First-principles data

Crystal; System; Theory; Remark; Result
EtCpH(ads) on Rh(111); EtCpH: 1-ethylcyclopentadiene; rev-vdW-DF2; this method missed its lab check; "ΔE_ads (negative for stable adsorption) -2.43 eV; energy of formation from CH₄(g) and H₂(g) 4.68 eV"
1,2,4-triazole adsorbed on β-Si3N4(0001) with 6.0 F and 6.0 NH per nm²; coverage 0.67 per nm², intact; rev-vdW-DF2//r2SCAN+rVV10; not checked against measurements; binding energy to the surface (negative if bound) -0.49 eV
chd adsorbed on Ru(0001) precovered with 1.9 (EtCp) per nm²; 1.59 nm² cell, chd: 1,3-cyclohexadiene; RPBE//rev-vdW-DF2; the same calculation in rev-vdW-DF2 missed its lab check on clean surfaces; ΔE_ads (negative for stable adsorption) -0.14 eV
AlHF₂(ads) on RhAl(110) with Al/Rh termination; -; RPBE//rev-vdW-DF2; the same calculation in rev-vdW-DF2 missed its lab check; "ΔE_ads (negative for stable adsorption) -2.04 eV; energy of formation from Al(s), HF(g) and H₂(g) -4.12 eV"
aniline adsorbed on bare monoclinic HfO2(-111); coverage 0.76 per nm², intact; r2SCAN+rVV10 in VASP; -; binding energy to the surface (negative if bound) -1.82 eV
SiI3N(CH3)2 adsorbed on Si-terminated hexagonal MoSi2(10-11); -; RPBE//rev-vdW-DF2; the same calculation in rev-vdW-DF2 missed its lab check; "ΔE_ads (negative for stable adsorption) 0.30 eV; formation energy relative to CH₄(g), NH₃(g), SiH₄(g), HI(g) and H₂(g) 0.52 eV"
adsorbed WF₆ on fluorinated bixbyite-phase Y₂O₃(111) with a bridging F density of 3.1 nm⁻²; coverage 0.52 per nm², intact; HSE06-D3//r2SCAN+rVV10; not checked against measurements; binding energy to the surface (negative if bound) -2.79 eV
acetylacetone (enol) adsorbed on α-cristobalite SiO2(101) with 4.9 single silanols per nm²; coverage 0.61 per nm², intact; RPA+rSE@PBEsol//r2SCAN+rVV10; the same calculation in CCSD(T)-corrected RPA+rSE missed its lab check; binding energy to the surface (negative if bound) -0.96 eV